With r2SCAN+rVV10, we obtain for the reaction HfCp(NMe2)3 → Hf(NMe2)3* + C5H5* (with further changes of bonds; HfCp(NMe2)3 = (cyclopentadienyl)tris(dimethylamido)hafnium) on bare Pnma-NiSi(010) (b < a, c) (1.13 nm² surface unit cell) (remark: not checked against measurements; other bonds change too; the slab has a lower form) a reaction energy (from the separated reactants to the adsorbed products) of -2.38 eV.